{"formula": "Ti on Hf's site in a stack of amorphous HfO2 between TiN(001) electrodes", "case": "2.1 Å from the electrode's outer plane at interface 1, at a site bonded to 1 N + 5 O, 8.6×10¹³ per cm²", "xc": "r2SCAN", "remark": "one site in one model", "number of Bader electrons that the electrode gains from the defect": -0.35, "length of the Ti atom's shortest bond, to O [Å]": 1.88, "Bader charge of the Ti atom [e]": 2.07}
{"formula": "extra O atom at an interstitial site in an m-ZrO₂(010) stack between TiN(001) electrodes that already holds 5.5 more O per nm²", "case": "2.5 Å from the outermost atomic plane of the electrode at interface 1, 9.2×10¹³ cm⁻²", "xc": "LAK", "remark": "one site in one model", "number of Bader electrons that the electrode gains from the defect": -0.92, "Bader charge of the O atom [e]": -1.15}
{"formula": "O vacancy in a TiN(111)/orthorhombic Hf₀.₅Zr₀.₅O₂/TiN(111) stack with 5.6 extra O atoms per nm²", "case": "3.9 Å from the surface atomic plane of the electrode at interface 1, on an orthorhombic Hf₀.₅Zr₀.₅O₂ site coordinated to 2 Hf and 1 Zr, areal concentration 6.3×10¹³ cm⁻²", "xc": "LAK", "remark": "one site in one model", "number of Bader electrons that the electrode gains from the defect": -0.39}
{"formula": "interstitial N atom in a stack of amorphous Al₂O₃ between two W(110) electrodes, with 6.2 excess O atoms per nm²", "case": "1.3 Å from the outermost atomic plane of the electrode at interface 1, 8.8×10¹³ cm⁻²", "xc": "LAK", "remark": "one site in one model; the defect moves or rebonds away from this site", "number of Bader electrons that the electrode gains from the defect": -1.39, "Bader charge of the N atom [e]": -1.78}
{"formula": "chlorine on oxygen's site in a stack of monoclinic HfO₂(001) sandwiched between TaC(001) electrodes", "case": "2.3 Å from the terminating plane of the electrode at interface 1, local bonding 2 Hf + 1 Ta, density per area 7.5×10¹³ cm⁻²", "xc": "PBEsol", "remark": "one site in one model", "number of Bader electrons that the electrode gains from the defect": 0.46, "Bader charge of the Cl atom [e]": -0.66}
{"formula": "La on Si's site in a stack of amorphous SiO2 between TiN(001) electrodes with 1.7 more O per nm²", "case": "2.9 Å from the electrode's outer plane at interface 1, at a site bonded to 1 N + 3 O, 8.6×10¹³ per cm²", "xc": "HSE06", "remark": "one site in one model; the defect moves or rebonds away from this site", "number of Bader electrons that the electrode gains from the defect": -0.71, "Bader charge of the La atom [e]": 2.19}
{"formula": "O vacancy in Ti₃AlC(001)/m-HfO₂(001)/Ti₃AlC(001)", "case": "2.0 Å from the terminating plane of the electrode at interface 2, local bonding 1 Al + 2 Hf, density per area 7.5×10¹³ cm⁻²", "xc": "PBEsol", "remark": "one site in one model", "number of Bader electrons that the electrode gains from the defect": 0.60}
{"formula": "interstitial H in a stack of orthorhombic Hf0.5Zr0.5O2 between W(001) electrodes", "case": "1.4 Å from the electrode's outer plane at interface 1, 7.5×10¹³ per cm²", "xc": "LAK", "remark": "one site in one model", "number of Bader electrons that the electrode gains from the defect": -0.46, "Bader charge of the H atom [e]": -0.65}